## VWAl (P3m1)
MS-PBEl results
DOS within ~0.2 eV of E_F: 0.410 states/eV per atom
⟨v_F⟩: 4.090 10⁵ m/s

## IrAl2 (Fm-3m, No. 225), under uniaxial strain of +2% in the [111] direction, other dimensions fixed
LDA results
DOS within ~0.2 eV of E_F: 0.413 states/eV per atom
⟨v_F⟩: 8.523 10⁵ m/s
strain energy E_s: 4.492 meV/atom
stress along the uniaxial loading direction (positive for tension): 4.340 GPa

## PdAu4 (Immm, No. 71)
MS0 results
DOS within ~0.2 eV of E_F: 0.354 states/eV per atom

## HfPd2In (P4/mmm, No. 123)
r2SCAN+SOC results
DOS within ~0.2 eV of E_F: 0.462 states/eV per atom
⟨v_F⟩: 4.359 10⁵ m/s

## 2H-tantalum(IV) telluride
LDA results
DOS within ~0.2 eV of E_F: 0.949 states/eV per atom

## Ti4Pd3Au (Pm, No. 6), in the Zr4Pd3Au lattice
HSE06 results
DOS within ~0.2 eV of E_F: 0.585 states/eV per atom

## Cd4Bi2O (I4/mmm, No. 139), in the Ca4Bi2O lattice
r2SCAN+rVV10 results
DOS within ~0.2 eV of E_F: 0.370 states/eV per atom

## YVOSe2 (C2/m, No. 12), ↑↓↑↓ spin stacking of (001) planes
PBEsol results
DOS within ~0.2 eV of E_F: 0.779 states/eV per atom
largest local spin magnetic moment μ_spin: 1.781 Bohr magnetons
energy relative to the ferromagnetically initialized configuration: 37.17 meV per V atom